DFT results

a crystalline Mo3Ni gate electrode on Al2O3 was studied in r2SCAN with HSE06 band edges (remark: a learned potential made the glass; doubtful), where its p-type SBH equals 4.05 eV.
Within r2SCAN with HSE06 band edges, crystalline W3Ta on amorphous Al2O3 (remark: a learned potential made the glass; doubtful) is found to have a p-type SBH of 3.933 eV.
Within r2SCAN with HSE06 band edges, a crystalline Ni3Ir gate electrode on ZrO2, with 7 interfacial O atoms per nm² (remark: a learned potential made the glass; doubtful) is found to have a p-type SBH of 2.239 eV.
amorphous Hf0.7Al0.3O1.85 on 4H-SiC was studied in r2SCAN with hybrid band edges (remark: a learned potential made the glass), where its valence band discontinuity (barrier for holes) equals 2.168 eV.
Within r2SCAN with HSE06 band edges, a Cd3Sn gate electrode on SiO2 (remark: a learned potential made the glass; doubtful) is found to have a p-type SBH of 5.139 eV.
a Nb0.8Si0.2O2.06N0.23/GaN gate stack was studied in r2SCAN with hybrid band edges (remark: a learned potential made the glass), where its valence band discontinuity (barrier for holes) equals 1.027 eV.
a Ta0.8Zr0.2O2.4/4H-SiC gate stack was studied in r2SCAN with hybrid band edges (remark: a learned potential made the glass), where its valence band discontinuity (barrier for holes) equals 2.036 eV.
NiW on amorphous ZrO2 was studied in r2SCAN with HSE06 band edges (remark: a learned potential made the glass; doubtful), where its p-type SBH equals 3.686 eV.
a crystalline Ir3Os gate electrode on ZrO2 was studied in r2SCAN with HSE06 band edges (remark: a learned potential made the glass; doubtful), where its p-type SBH equals 3.07 eV.
Within r2SCAN with hybrid band edges, amorphous Ta0.6Ho0.4O2.1 on 4H-SiC (remark: a learned potential made the glass; 4f levels left out) is found to have a valence band discontinuity (barrier for holes) of 2.368 eV.
largely disordered Zr3Ca on amorphous Al2O3 with 4.5 O/nm² between them was studied in r2SCAN with HSE06 band edges (remark: a learned potential made the glass; doubtful), where its p-type SBH equals 5.06 eV.
a crystalline HfNbN2 gate electrode on Al2O3, with 7 interfacial O atoms per nm² was studied in r2SCAN with HSE06 band edges (remark: a learned potential made the glass; doubtful), where its p-type SBH equals 3.119 eV.
Within r2SCAN with hybrid band edges, a Zr0.6Tm0.4O1.8/4H-SiC gate stack (remark: a learned potential made the glass; 4f levels left out) is found to have a valence band discontinuity (barrier for holes) of 2.397 eV.
Within r2SCAN with HSE06 band edges, a Ni3Co gate electrode on HfO2 (remark: a learned potential made the glass; doubtful) is found to have a p-type SBH of 3.581 eV.
Within r2SCAN with HSE06 band edges, crystalline WC on amorphous HfSiO4 with 2 O/nm² between them (remark: a learned potential made the glass; doubtful) is found to have a p-type SBH of 3.895 eV.
Pm-3m VRh3(100) on Cmc21 Bi2GeO5(100) was studied in r2SCAN+rVV10 with HSE06 band edges (remark: this method failed a lab check: a barrier's change between two metals on one substrate), where its p-type SBH equals 2.77 eV.